At the DFT (PBEsol) level, α-Ti (P63/mmc) shows an in-plane ρλ product of 12.43 10⁻¹⁶ Ω m² and a ρ<sub>0</sub> × λ (∥ c) of 9.863 10⁻¹⁶ Ω m².
According to r²SCANh, FeGaLa<sub>2</sub>O<sub>6</sub> (R-3) (on the lattice of La2FeAlO6) has a computed E<sub>gap</sub> of 2.8 eV.
At the GFN1-xTB (tight binding) level, MoSSe (P-6m2) (P-6m2 order with 5% unlike pairs) (remark: doubtful: it relaxed to a cell whose proportions differ from the given one's by over 8%) shows a relative energy vs. the P-6m2 ordering with 30% heteroatomic pairs of 13.77 meV per atom.
According to DFT (PBE), Cs<sub>2</sub>FH (R-3m) (+1.2% uniaxial strain along [0001]) has a softest optical mode frequency at q = 0 (negative if unstable) of 36.04 cm^-1.
According to PBE+D3(BJ), InS (indium monosulfide) (C2/m) (on the lattice of InSe) has an average nearest-neighbor distance of 2.585 angstrom and an average S-site bond length (3 nearest neighbors) of 2.615 angstrom.
At the DFT (PBE) level, Al<sub>2</sub>LaO<sub>6</sub>Y (Pm) shows a cell volume per atom of 13 Å³/atom.
According to DFT (PBEsol), BaNi2AsSb (I4mm) has a softest optical mode frequency at q = 0 (negative if unstable) of -56.21 cm^-1.
According to DFT (PBEsol), AlBiN<sub>2</sub> (R-3m) (at 12 GPa) has a lattice parameter a of 3.131 angstrom, a lattice constant c of 16.35 angstrom, a crystal density of 9.470 g/cc, an average nearest-neighbor distance of 2.178 angstrom and an average Bi-site bond length (6 nearest neighbors) of 2.487 angstrom.
At the WC level, CoV2S2Se2 (Cm) shows a DOS within ~0.2 eV of E<sub>F</sub> of 0.662 states/eV per atom.
At the DFT (PBE) level, Co<sub>3</sub>Rh (Pm-3m) shows a Θ<sub>D</sub> (elastic) of 451.0 K.
According to EAM (force field), 4H-silver (P6<sub>3</sub>/mmc) (+0.75% uniaxial strain along [1-100]) has a softest optical mode frequency at q = 0 (negative if unstable) of 49.35 cm^-1.
According to PET-OMat-S (machine-learned potential), C<sub>2</sub>CrMo (P6<sub>3</sub>/mmc) (-0.5% biaxial strain in the (0001) plane) has a strain energy of 0.951 meV per atom and a mean in-plane stress σ<sub>∥</sub> (positive = tensile) of -3.269 GPa.